Within DFT-r2SCAN, the point defect V_Zn^{×} in Pt2CuZn intermetallic in I4/mmm (zinc-rich environment) is found to have a formation energy of 2.62 eV.
Within DFT-r2SCAN, a neutral B vacancy in LiBO2 in I-42d (B-rich) is found to have a formation energy of 10.77 eV.
Within r²SCAN+rVV10, a neutral S vacancy in HfSnS4 in P-3m1 (S-rich) is found to have a formation energy of 2.26 eV.
Within r²SCAN+U, the point defect V_O^{×} in Ni1 O6 Sr1 Te1 in P312 (oxygen-rich environment) is found to have a formation energy of 1.72 eV.